formula; space group; case; functional; result
Zn2SeTe; R3m; under uniaxial strain of -1% in the [0001] direction; CHGNet 0.3.0 (machine-learned potential); "energy difference ΔE with respect to the unstrained lattice 0.307 meV/atom; longitudinal stress in uniaxial tension (+) or compression (−) -0.343 GPa"
LaCuOSe; P4/nmm; -0.8% biaxial strain in the (001) plane; PBEsol; "energy difference ΔE with respect to the unstrained lattice 1.195 meV/atom; average in-plane stress (tensile positive) -1.277 GPa"
SiGe; Imm2; +1% (001) biaxial strain; SevenNet-0 (machine-learned potential); "energy difference ΔE with respect to the unstrained lattice 1.697 meV/atom; average in-plane stress (tensile positive) 1.236 GPa"
Ti2Ta2Si3Ge; Pmm2; +2.4% biaxial strain in the (001) plane; MACE-MPA-0 (machine-learned potential); "energy difference ΔE with respect to the unstrained lattice 12.55 meV/atom; average in-plane stress (tensile positive) 5.267 GPa"
Mo3WN4; P2/m; +2.4% biaxial strain in (010), no Poisson relaxation; PET-OMAD-S (machine-learned potential); "energy difference ΔE with respect to the unstrained lattice 28.70 meV/atom; average in-plane stress (tensile positive) 18.66 GPa"
MoSeS; C2/m; -1% (100) biaxial strain; SevenNet-0+D3(BJ) (machine-learned potential); "energy difference ΔE with respect to the unstrained lattice 2.752 meV/atom; average in-plane stress (tensile positive) -2.396 GPa"
SnSi2Ge3; P3m1; +1% (0001) biaxial strain; r2SCAN; "energy difference ΔE with respect to the unstrained lattice 2.285 meV/atom; average in-plane stress (tensile positive) 1.623 GPa"
SnGeO4; Cmmm; +1.5% shear strain between [100] and [001]; RPBE; "energy difference ΔE with respect to the unstrained lattice 1.039 meV/atom; shearing stress (τ) 1.944 GPa"
Co4MnW3P4; Pm; +1.6% (010) biaxial strain; MACE-MPA-0 (machine-learned potential); "energy difference ΔE with respect to the unstrained lattice 5.789 meV/atom; average in-plane stress (tensile positive) 4.748 GPa"
PtPdNi2Si4; Pm; -3.6% biaxial strain in the (010) plane; PET-OMat-S (machine-learned potential); "energy difference ΔE with respect to the unstrained lattice 17.59 meV/atom; average in-plane stress (tensile positive) -5.829 GPa"
rock-salt SnSe; Fm-3m; +1.6% biaxial strain in the (001) plane; SevenNet-l3i5 (machine-learned potential); "energy difference ΔE with respect to the unstrained lattice 5.116 meV/atom; average in-plane stress (tensile positive) 1.773 GPa"
Ge2Si3; R3m; +2.4% shear strain between [11-20] and [0001]; Tersoff (force field); "energy difference ΔE with respect to the unstrained lattice 1.885 meV/atom; shearing stress (τ) 1.198 GPa"
InAl2GaS6; R3; +1.2% biaxial strain in the (11-20) plane; PET-MAD-S 1.6+D3(BJ) (machine-learned potential); "energy difference ΔE with respect to the unstrained lattice 2.831 meV/atom; average in-plane stress (tensile positive) 2.000 GPa"
HfZrO4; Pc; -0.5% biaxial strain in the (001) plane; PBEsol; "energy difference ΔE with respect to the unstrained lattice 0.904 meV/atom; average in-plane stress (tensile positive) -2.382 GPa"
beta-tridymite SiO2; P6_3/mmc; under uniaxial strain of +1.6% in the [0001] direction; RPBE; "energy difference ΔE with respect to the unstrained lattice 2.748 meV/atom; longitudinal stress in uniaxial tension (+) or compression (−) 3.092 GPa"
O1-NiO2; -; -1.5% (0001) biaxial strain; LDA; "energy difference ΔE with respect to the unstrained lattice 6.025 meV/atom; average in-plane stress (tensile positive) -7.160 GPa"